DFT results

Calculations on zinc on the gallium site in HfNiGa (No. 189) (site fraction 1/9) with DFT-PBEsol yield a substitution energy E_sub of 0.64 eV. Calculations on aluminum on the germanium site in Cs₂GeF₂Cl₄ (No. 139) (site fraction 1/4) with WC (remark: doubtful: it includes the strain energy of another functional's geometry) yield a substitution energy E_sub of -1.49 eV. With r2SCAN+SOC, we obtain for Pd substituting for Pt (site 3 of 3) in RhPt5 (P4/mmm) (1 in 45) (remark: doubtful: it includes the strain energy of another functional's geometry) a substitution energy E_sub of 0.05 eV. Calculations on substitutional boron (site 7 of 7) in Si (silicon) (No. 17) (site fraction 1/36) with hybrid DFT (HSE06) (remark: doubtful: it includes the strain energy of another functional's geometry) yield a substitution energy E_sub of 1.42 eV. With SCAN, we obtain for platinum on the rhodium site in ScRh₂Si₂ (No. 139) (site fraction 1/10) (remark: doubtful: it includes the strain energy of another functional's geometry) a substitution energy E_sub of -0.05 eV. Calculations on nickel on the palladium site (site 3 of 3) in HfPd₃Te₇Se (No. 156) (site fraction 1/9) with BEEF-vdW (remark: doubtful: it includes the strain energy of another functional's geometry) yield a substitution energy E_sub of 0.18 eV. Calculations on iron on the nickel site in Ta₃Ni (No. 223) (site fraction 1/8) with optPBE-vdW yield a substitution energy E_sub of -0.07 eV. Calculations on cadmium on the gallium site (site 2 of 2) in InGa₃As₂Sb₂ (No. 5) (site fraction 1/12) with hybrid DFT (HSE06) yield a substitution energy E_sub of 1.02 eV. Calculations on Y substituting for La in LaCuO3 (R-3c) (1 in 8) with DFT (r2SCAN) yield a substitution energy E_sub of 0.42 eV. Calculations on zinc on the copper site in SrNiCuGa (No. 160) (site fraction 1/8) with vdW-DF-cx (remark: doubtful: it includes the strain energy of another functional's geometry) yield a substitution energy E_sub of -0.20 eV. Calculations on bromine on the selenium site in Ti₃NSe (No. 63) (site fraction 1/6) with PET-OMat-S (machine-learned potential) yield a substitution energy E_sub of 1.99 eV. Calculations on Sn substituting for V in V2W3N5 (P-6m2) (1 in 8) with DFT (r2SCAN) (remark: doubtful: the cells may differ in a second way, such as a distortion that only some of them made, so their differences needn't come from the stated change) yield a substitution energy E_sub of 5.85 eV. Calculations on V substituting for Cu in Cu3AsS4 (P-43m) (1 in 12) with hybrid DFT (HSE06) (remark: doubtful: it includes the strain energy of another functional's geometry) yield a substitution energy E_sub of -1.06 eV. Calculations on chromium on the tungsten site in WZn₆ (No. 225) (site fraction 1/4) with DFT (LDA) (remark: doubtful: it includes the strain energy of another functional's geometry) yield a substitution energy E_sub of 0.13 eV. With PET-OMAD-S (machine-learned potential), we obtain for chlorine on the sulfur site in TiS (titanium(II) sulfide) (No. 187) (site fraction 1/27) a substitution energy E_sub of 1.42 eV. With DFT (r2SCAN), we obtain for Mg substituting for Na (site 2 of 2) in Na2CaSnBr6 (R3) (1 in 6) a substitution energy E_sub of 1.44 eV. With SevenNet-0 (machine-learned potential), we obtain for cadmium on the indium site (site 2 of 4) in In₄GaAl₃N₈ (No. 6) (site fraction 1/8) a substitution energy E_sub of 1.43 eV. With rVV10, we obtain for scandium on the bismuth site (site 2 of 2) in GeBi₄Te₇ (No. 164) (site fraction 1/12) (remark: doubtful) a substitution energy E_sub of -2.12 eV. Calculations on hafnium on the scandium site in Sc₂TiRh₅B₂ (No. 127) (site fraction 1/8) with r2SCAN+SOC (remark: doubtful: it includes the strain energy of another functional's geometry) yield a substitution energy E_sub of 0.31 eV. Calculations on selenium on the sulfur site (4-fold site) in Nb₆SnS₈ (No. 147) (site fraction 1/24) with DFT-PBEsol yield a substitution energy E_sub of 0.54 eV. Calculations on Zn substituting for Sn in 1T-SnSe2 (P-3m1) (1 in 9) with OFR2 (remark: doubtful: it includes the strain energy of another functional's geometry) yield a substitution energy E_sub of 1.47 eV. Calculations on In substituting for Ga in GaAl3PAs3 (Pmm2) (1 in 4) with DFT (r2SCAN) yield a substitution energy E_sub of 0.22 eV. Calculations on phosphorus on the carbon site (site 1 of 3) in SnSi₅C₃Ge₃ (No. 25) (site fraction 1/12) with hybrid DFT (HSE06) (remark: doubtful: it includes the strain energy of another functional's geometry) yield a substitution energy E_sub of -0.82 eV. With DFT (LDA), we obtain for nitrogen on the oxygen site (site 6 of 7) in PbZr₃O₇ (No. 11) (site fraction 1/28) (remark: doubtful: it includes the strain energy of another functional's geometry) a substitution energy E_sub of 4.89 eV.